compound & system & method & remark & result \\
\hline
amorphous In-Ga-Zn-O (In:Ga:Zn = 1:1:4) & hydroxyl's O at an O vacancy holding two H (charge +2) & HSE06 on r2SCAN geometries & such values missed their lab check; a learned potential made the glass; some sites aren't minima in HSE06 & mean absolute nuclear quadrupole coupling constant C_Q of oxygen-17 across 6 sites 5.64 MHz; minimum absolute nuclear quadrupole coupling constant C_Q of oxygen-17 among 6 sites 4.59 MHz; greatest magnitude of C_Q = e²qQ/h for ¹⁷O among 6 sites 6.57 MHz; standard deviation (1σ) of the magnitude of the ¹⁷O quadrupolar coupling constant C_Q over 6 sites 0.64 MHz \\
low-density a-InGaZnO$_4$ (ρ = 4.75 g/cm³) & O atom (of those within 4 Å) whose 1s level changes most at an O vacancy (charge 0) & LAK on r2SCAN geometries & such values missed their lab check; a learned potential made the glass; some sites aren't minima in HSE06; some sites include a lasting rearrangement of the glass & mean absolute nuclear quadrupole coupling constant C_Q of oxygen-17 across 32 sites 4.25 MHz; minimum absolute nuclear quadrupole coupling constant C_Q of oxygen-17 among 32 sites 2.46 MHz; greatest magnitude of C_Q = e²qQ/h for ¹⁷O among 32 sites 5.74 MHz; standard deviation (1σ) of the magnitude of the ¹⁷O quadrupolar coupling constant C_Q over 32 sites 0.89 MHz \\
amorphous In-Ga-Zn oxide (In:Ga:Zn = 2:1:2) & hydroxyl's O at interstitial H (charge -1; with two electrons trapped on metals) & r2SCAN meta-GGA & such values missed their lab check; a learned potential made the glass; most sites may ionize in a larger cell; some sites aren't minima in HSE06; most sites include a lasting rearrangement of the glass; most sites are probably less stable than at charge +1 & mean absolute nuclear quadrupole coupling constant C_Q of oxygen-17 across 30 sites 5.35 MHz; minimum absolute nuclear quadrupole coupling constant C_Q of oxygen-17 among 30 sites 3.19 MHz; greatest magnitude of C_Q = e²qQ/h for ¹⁷O among 30 sites 7.16 MHz; standard deviation (1σ) of the magnitude of the ¹⁷O quadrupolar coupling constant C_Q over 30 sites 1.09 MHz; mean absolute value of C_Q(O-17) over the 3 sites bonded to 2 In 6.24 MHz; mean magnitude of the ¹⁷O quadrupolar coupling constant C_Q over the 3 sites coordinated by 2 In and 1 Ga 4.37 MHz \\
amorphous In-Ga-Zn oxide (In:Ga:Zn = 1:1:2) & O atom (of those within 4 Å) whose 1s level changes most at an O vacancy (charge +2) & LAK on r2SCAN geometries & such values missed their lab check; a learned potential made the glass; some sites aren't minima in HSE06; most sites include a lasting rearrangement of the glass & mean magnitude of the ¹⁷O quadrupolar coupling constant C_Q over the 3 sites coordinated by 2 In and 2 Zn 2.38 MHz; mean absolute value of C_Q(O-17) over the 3 sites bonded to 1 In, 1 Ga plus 1 Zn 4.87 MHz \\
a-GaZnO (Ga:Zn = 2:1) & O atom (of those within 4 Å) whose 1s level changes most at an O vacancy holding one H (charge -1; with two electrons trapped on metals) & LAK on r2SCAN geometries & such values missed their lab check; a learned potential made the glass; some sites may ionize in a larger cell; some sites include a lasting rearrangement of the glass & mean absolute value of C_Q(O-17) over the 7 sites bonded to 3 Ga 4.95 MHz; mean magnitude of the ¹⁷O quadrupolar coupling constant C_Q over the 4 sites coordinated by 1 Ga and 2 Zn 4.16 MHz \\
amorphous In-Ga-Zn-O (In:Ga:Zn = 3:1:2) & O atom (of those within 4 Å) whose 1s level changes most at interstitial H (charge -1) & r2SCAN meta-GGA & such values missed their lab check; a learned potential made the glass; some sites aren't minima in HSE06; some sites include a lasting rearrangement of the glass; most sites probably have a lower form & mean absolute nuclear quadrupole coupling constant C_Q of oxygen-17 across 28 sites 3.86 MHz; minimum absolute nuclear quadrupole coupling constant C_Q of oxygen-17 among 28 sites 1.50 MHz; greatest magnitude of C_Q = e²qQ/h for ¹⁷O among 28 sites 6.33 MHz; standard deviation (1σ) of the magnitude of the ¹⁷O quadrupolar coupling constant C_Q over 28 sites 1.16 MHz \\
Ga$_2$O$_3$ with an amorphous structure & O atom (of those within 4 Å) whose 1s level changes most at an O vacancy (charge 0) & r2SCAN meta-GGA & such values missed their lab check; a learned potential made the glass; some sites include a lasting rearrangement of the glass & mean absolute nuclear quadrupole coupling constant C_Q of oxygen-17 across 33 sites 5.37 MHz; minimum absolute nuclear quadrupole coupling constant C_Q of oxygen-17 among 33 sites 2.50 MHz; greatest magnitude of C_Q = e²qQ/h for ¹⁷O among 33 sites 7.29 MHz; standard deviation (1σ) of the magnitude of the ¹⁷O quadrupolar coupling constant C_Q over 33 sites 1.06 MHz; mean absolute value of C_Q(O-17) over the 28 sites bonded to 3 Ga 5.58 MHz \\
amorphous In-Zn oxide (In:Zn = 2:1) & O atom (of those within 4 Å) whose 1s level changes most at an O vacancy (charge 0) & r2SCAN meta-GGA & such values missed their lab check; a learned potential made the glass; some sites may ionize in a larger cell; some sites aren't minima in HSE06; some sites include a lasting rearrangement of the glass & mean absolute nuclear quadrupole coupling constant C_Q of oxygen-17 across 23 sites 3.36 MHz; minimum absolute nuclear quadrupole coupling constant C_Q of oxygen-17 among 23 sites 1.12 MHz; greatest magnitude of C_Q = e²qQ/h for ¹⁷O among 23 sites 5.68 MHz; standard deviation (1σ) of the magnitude of the ¹⁷O quadrupolar coupling constant C_Q over 23 sites 1.51 MHz; mean absolute value of C_Q(O-17) over the 7 sites bonded to 3 In 5.09 MHz; mean magnitude of the ¹⁷O quadrupolar coupling constant C_Q over the 6 sites coordinated by 3 In and 1 Zn 2.38 MHz \\
amorphous In-Ga oxide (In:Ga = 2:1) & hydroxyl's O at interstitial H (charge +1) & r2SCAN meta-GGA & such values missed their lab check; a learned potential made the glass; some sites include a lasting rearrangement of the glass & mean absolute nuclear quadrupole coupling constant C_Q of oxygen-17 across 33 sites 5.23 MHz; minimum absolute nuclear quadrupole coupling constant C_Q of oxygen-17 among 33 sites 2.96 MHz; greatest magnitude of C_Q = e²qQ/h for ¹⁷O among 33 sites 7.89 MHz; standard deviation (1σ) of the magnitude of the ¹⁷O quadrupolar coupling constant C_Q over 33 sites 1.25 MHz; mean absolute value of C_Q(O-17) over the 7 sites bonded to 2 In 6.50 MHz; mean magnitude of the ¹⁷O quadrupolar coupling constant C_Q over the 4 sites coordinated by 2 In and 1 Ga 5.77 MHz \\
amorphous In-Zn oxide (In:Zn = 1:5) & hydroxyl's O at interstitial H (charge -1; with two electrons trapped on metals) & r2SCAN meta-GGA & such values missed their lab check; a learned potential made the glass; most sites may ionize in a larger cell; some sites include a lasting rearrangement of the glass; most sites are probably less stable than at charge +1 & mean absolute value of C_Q(O-17) over the 11 sites bonded to 3 Zn 5.09 MHz \\
amorphous In-Ga-Zn-O (In:Ga:Zn = 2:3:1) & O atom (of those within 4 Å) whose 1s level changes most at an O vacancy holding one H (charge -1; with two electrons trapped on metals) & LAK on r2SCAN geometries & such values missed their lab check; a learned potential made the glass; some sites may ionize in a larger cell; some sites aren't minima in HSE06; some sites include a lasting rearrangement of the glass; most sites are probably less stable than at charge +1 & mean absolute value of C_Q(O-17) over the 6 sites bonded to 2 In, 1 Ga plus 1 Zn 2.53 MHz; mean magnitude of the ¹⁷O quadrupolar coupling constant C_Q over the 3 sites coordinated by 1 In and 2 Ga 5.27 MHz; mean absolute value of C_Q(O-17) over the 3 sites bonded to 1 In, 1 Ga plus 1 Zn 3.70 MHz \\
a-InGaO (In:Ga = 1:1) & O atom (of those within 4 Å) whose 1s level changes most at interstitial H (charge -1) & HSE06 on r2SCAN geometries & such values missed their lab check; a learned potential made the glass; some sites include a lasting rearrangement of the glass; most sites probably have a lower form & mean magnitude of the ¹⁷O quadrupolar coupling constant C_Q over the 4 sites coordinated by 2 In and 2 Ga 3.03 MHz; mean magnitude of the ¹⁷O quadrupolar coupling constant C_Q over the 5 sites coordinated by 3 In and 1 Ga 2.94 MHz; mean magnitude of the ¹⁷O quadrupolar coupling constant C_Q over the 11 sites coordinated by 1 In and 2 Ga 5.19 MHz \\
amorphous In-Ga-Zn-O (In:Ga:Zn = 2:1:1) & O atom (of those within 4 Å) whose 1s level changes most at an O vacancy holding one H (charge +1) & r2SCAN meta-GGA & such values missed their lab check; a learned potential made the glass; some sites include a lasting rearrangement of the glass & mean absolute nuclear quadrupole coupling constant C_Q of oxygen-17 across 24 sites 3.02 MHz; minimum absolute nuclear quadrupole coupling constant C_Q of oxygen-17 among 24 sites 0.62 MHz; greatest magnitude of C_Q = e²qQ/h for ¹⁷O among 24 sites 6.12 MHz; standard deviation (1σ) of the magnitude of the ¹⁷O quadrupolar coupling constant C_Q over 24 sites 1.36 MHz \\